Computed values

[r2SCAN ΔSCF on r2SCAN+rVV10 geometries] clean C54-TiSi₂(001), surface Si atom (bonded to 2 Si and 4 Ti, and to Ta of the adsorbate; 0.1 Å below the adsorbate-free surface's top heavy atom) beside reacted Ta(NMe2)5 (split into C8H24N4Ta (on Si and Ti) and C2H6N (on Ti)), coverage 0.64 per nm² (remark: its lab check passed, but had no case like this; the thin slab distorts; the surface is metastable, as it has a lower form; other products may be lower): Fermi-referenced Si 2p3/2 XPS binding energy calibrated to a single measured peak = 98.83 eV, Si 2p3/2 BE shift from the substrate signal = -0.14 eV, Si 2p3/2 core-level shift excluding final-state screening, relative to the same line of the substrate = -0.11 eV, final-state contribution to the Si 2p3/2 core-level shift relative to the substrate peak = -0.03 eV
[HSE06 ΔSCF on r2SCAN+rVV10 geometries] bare Si(111), with adatoms and rest atoms (2×2), surface Si atom (bonded to 3 Si; 0.7 Å below the surface's top heavy atom; one of 3 alike) (remark: the real surface's full reconstruction is left out): Si 2p3/2 core-electron binding energy (CEBE) relative to vacuum after calibration to a single measured line = 103.20 eV, Si 2p3/2 BE shift from the substrate signal = -0.91 eV